Computed values

ordered Au2C3Se1.5S1.5 (#1); PBEsol; formation energy: 0.19 eV/atom
ordered Mg0.125Zn0.875S0.125Se0.875 (#8); r2SCAN; formation energy: -0.93 eV/atom
Ba3CaMg2 (P4/mmm); PET-OMat-S (machine-learned potential); formation energy: -0.02 eV/atom
Co3Rh5Zn4B4 (P1); r2SCAN; formation energy: -0.29 eV/atom
Hf2ZrSnS8 (#12), two-dimensional (2D) nanosheet, 1L nanosheet; BEEF-vdW (remark: doubtful: it includes the strain energy of another functional's geometry); formation energy: -1.26 eV/atom
wolframite-type scandium tantalate; LAK (remark: doubtful: it includes the strain energy of another functional's geometry); formation energy: -3.58 eV/atom
MoVC2 (#164); PET-OMat-S (machine-learned potential); formation energy: -0.15 eV/atom
Y2ScWHf3N8 (C2/m); r2SCAN; formation energy: -1.75 eV/atom
VRuCoGa (#216); r2SCAN; formation energy: -0.38 eV/atom
Sc3CuZn2CdSi2 (#38); r2SCAN-L; formation energy: -0.51 eV/atom
ordered AlTa0.5Nb0.5O4 (#8); SevenNet-l3i5+D3(BJ) (machine-learned potential); formation energy: -2.87 eV/atom
YPdGe2 (#63); SevenNet-l3i5 (machine-learned potential); formation energy: -0.74 eV/atom
BeZnTeS (#8); BEEF-vdW; formation energy: -0.59 eV/atom
Ba3NF3 (P21/m); PET-MAD-S 1.6 (machine-learned potential); formation energy: -2.92 eV/atom
IrRh2Pt (#123); PET-OMAD-S (machine-learned potential); formation energy: -0.04 eV/atom
ScGeBiTe4 (R3m); HSE06 (remark: doubtful: it includes the strain energy of another functional's geometry); formation energy: -0.59 eV/atom